Simulation summary

r2SCAN gives Cl4Cs2O2U [C2/m, No. 12] (+4.5% biaxial strain in the (010) plane) a total (electronic + ionic) dielectric constant of 7.2.